PBEsol predicts that GaAlSe3 (Pmn2_1, No. 31) has a directional harmonic mean hole mass ⟨1/mh*⟩⁻¹ of 0.893 mₑ. PBEsol gives Ge3Si3N8 (P-6) (-3% biaxial strain in the (0001) plane, other dimensions held) (remark: doubtful) a directional harmonic mean hole mass ⟨1/mh*⟩⁻¹ of 1.557 mₑ.